Simulation summary

Within PBEsol, B_i diffusion in diamond-cubic germanium (path: the lowest for long-range travel, charge +1) is found to have a diffusion barrier of 0.50 eV.
H2 adsorbed on amorphous TiO2 with 4.1 OH per nm², carrying the product of O-H* + MoO2Cl2 → O-MoO2Cl* + HCl (1.46 nm² cell) was studied in ωB97M-V//r2SCAN+rVV10 (remark: not checked against measurements; one patch of a glass that a learned potential made; the precursor's own reaction is doubtful), where its molecular adsorption energy (negative if bound) equals -0.05 eV.
One Ne atom in amorphous phosphosilicate with a 1:8 phosphorus-to-silicon atom ratio (represented by Si32P4O74) (at one cell's bottleneck, in a ring of 9 Si, 1 P and 10 O atoms, centred 2.21 Å from the nearest atom of the undisturbed glass, closest contact Ne to O 2.49 Å) was studied in r2SCAN on r2SCAN+rVV10 geometries (remark: not checked against measurements; the glass is a bond-switching model), where its activation energy of permeability (peak of the lowest-barrier path across the glass, gas-phase reference) equals 0.36 eV and its migration barrier from the lowest-energy site to the highest saddle point on the most favorable path through the glass equals 0.42 eV.
CO* ⟶ C* + O* on Al3Ta(110) with Al termination was studied in optB88-vdW//rev-vdW-DF2 (remark: not checked against measurements), where its reaction energy at infinite separation of the adsorbed species equals -0.95 eV.
a single Ir adatom on Ir(111) with a 3:1 Ir:Pd mixed surface layer was studied in transition-state theory on RPBE with r2SCAN+rVV10's prefactor (remark: not checked against measurements; the added element's arrangement is assumed), where its jump rate per path along the easiest diffusion direction at 25 °C equals 1.4e-09 s⁻¹, its jump rate per path along the easiest diffusion direction at 100 °C equals 2.8e-05 s⁻¹, its jump rate per path along the easiest diffusion direction at 250 °C equals 2.2 s⁻¹ and its jump rate per path along the easiest diffusion direction at 400 °C equals 1100 s⁻¹.
Within PBEsol, Ta migration by the vacancy mechanism in fluorite-type CoSi2 in Fm-3m (path: the lowest for long-range travel, on Co's site, paired with a vacancy of Co) (remark: a rival form or path lies close; not checked against measurements) is found to have a migration energy E_m at ΔV/V_0 = -1.5% (hydrostatic) of 2.697 eV, a migration energy E_m at ΔV/V_0 = +1.5% (hydrostatic) of 2.508 eV, a minimum hopping barrier among orientations at ε_biaxial = -2% in the (001) plane of 2.437 eV, a minimum hopping barrier among orientations at ε_biaxial = +2% in the (001) plane of 2.333 eV, an E_m under [100] uniaxial stress at -1% strain (most favourable orientation) of 2.551 eV and an E_m under [100] uniaxial stress at +1% strain (most favourable orientation) of 2.503 eV.
Within r2SCAN-D4//ωB97X-D3(BJ), gaseous Si(iBu)F3 (name: trifluoro(isobutyl)silane) (remark: not checked against measurements; the ion is at best metastable) is found to have a vertical detachment energy of the anion of 1.74 eV.
Within PBEsol, polar orthorhombic (Pca21) HfO2 with Ta on 12.5% of the cation sites and compensating vacancies on 3.12% of the cation sites (stress-free, one quasi-random Hf27Ta4O64 cell, lowest unconstrained path found for polarization reversal in 32 formula units) (remark: not checked against measurements) is found to have an energy barrier for polarization reversal of 49.3 meV per formula unit.